{"formula": "ordered Ta₀.₅Nb₀.₅Zn₂Ga", "sg": "P4/mmm", "case": "spin-orbit: if heavy", "xc": "the Boltzmann equation for a metal (on r2SCAN's electron-phonon coupling, with PBEsol's spin-orbit correction)", "phonon contribution to the electrical resistivity at 300 K [μΩ-cm]": 7.33, "ρph(300 K) along the best-conducting direction (r2SCAN, SOC-corrected where applicable) [μΩ-cm]": 7.04, "maximum-to-minimum directional resistivity ratio from r2SCAN with any spin-orbit coupling correction": 1.14, "electronic mean free path ℓ at T = 300 K from r²SCAN, with any spin–orbit coupling correction included [nm]": 24.4, "Drude relaxation time at 300 K (r2SCAN, with any spin-orbit correction) [fs]": 25.6, "ρ(300 K) for 8 nm × 8 nm wire (r2SCAN, SOC-corrected where applicable) [μΩ-cm]": 28.0}
{"formula": "MgAg6Cd", "sg": "Fm-3m", "case": "spin-orbit: if heavy", "xc": "phonons alone in r2SCAN, at 300 K", "phonon contribution to the electrical resistivity at 300 K [μΩ-cm]": 3.37, "electronic mean free path ℓ at T = 300 K from r²SCAN, with any spin–orbit coupling correction included [nm]": 32.5}
{"formula": "Hf₂BeSi", "sg": "Amm2", "case": "spin-orbit: if heavy", "xc": "the Boltzmann equation for a metal (on r2SCAN's electron-phonon coupling, with PBEsol's spin-orbit correction)", "phonon contribution to the electrical resistivity at 300 K [μΩ-cm]": 23.83, "ρph(300 K) along the best-conducting direction (r2SCAN, SOC-corrected where applicable) [μΩ-cm]": 15.91, "maximum-to-minimum directional resistivity ratio from r2SCAN with any spin-orbit coupling correction": 2.23, "electronic mean free path ℓ at T = 300 K from r²SCAN, with any spin–orbit coupling correction included [nm]": 5.9, "Drude relaxation time at 300 K (r2SCAN, with any spin-orbit correction) [fs]": 11.1, "ρ(300 K) for 8 nm × 8 nm wire (r2SCAN, SOC-corrected where applicable) [μΩ-cm]": 22.1}
{"formula": "La3ThP4", "sg": "Pm-3m", "case": "spin-orbit: if heavy", "xc": "the Boltzmann equation for a metal (on r2SCAN's electron-phonon coupling, with PBEsol's spin-orbit correction)", "phonon contribution to the electrical resistivity at 300 K [μΩ-cm]": 25.25, "ρph(300 K) along the best-conducting direction (r2SCAN, SOC-corrected where applicable) [μΩ-cm]": 25.25, "maximum-to-minimum directional resistivity ratio from r2SCAN with any spin-orbit coupling correction": 1.00, "electronic mean free path ℓ at T = 300 K from r²SCAN, with any spin–orbit coupling correction included [nm]": 12.5, "Drude relaxation time at 300 K (r2SCAN, with any spin-orbit correction) [fs]": 18.2, "ρ(300 K) for 8 nm × 8 nm wire (r2SCAN, SOC-corrected where applicable) [μΩ-cm]": 46.7}
{"formula": "Sr₉HO₈", "sg": "I4/mmm", "case": "spin-orbit: if heavy", "xc": "phonons alone in r2SCAN, at 300 K", "phonon contribution to the electrical resistivity at 300 K [μΩ-cm]": 63.57, "electronic mean free path ℓ at T = 300 K from r²SCAN, with any spin–orbit coupling correction included [nm]": 7.8}
{"formula": "Ba5Pd4Cu4", "sg": "R-3m", "case": "spin-orbit: if heavy", "xc": "phonons alone in r2SCAN, at 300 K", "phonon contribution to the electrical resistivity at 300 K [μΩ-cm]": 18.30, "electronic mean free path ℓ at T = 300 K from r²SCAN, with any spin–orbit coupling correction included [nm]": 13.7}
{"formula": "Zr₃C₂Bi", "sg": "P6₃/mmc", "case": "spin-orbit: if heavy", "xc": "the Boltzmann equation for a metal (on r2SCAN's electron-phonon coupling, with PBEsol's spin-orbit correction)", "phonon contribution to the electrical resistivity at 300 K [μΩ-cm]": 22.28, "ρph(300 K) along the best-conducting direction (r2SCAN, SOC-corrected where applicable) [μΩ-cm]": 16.29, "maximum-to-minimum directional resistivity ratio from r2SCAN with any spin-orbit coupling correction": 5.20, "electronic mean free path ℓ at T = 300 K from r²SCAN, with any spin–orbit coupling correction included [nm]": 7.2, "Drude relaxation time at 300 K (r2SCAN, with any spin-orbit correction) [fs]": 9.5, "ρ(300 K) for 8 nm × 8 nm wire (r2SCAN, SOC-corrected where applicable) [μΩ-cm]": 25.7}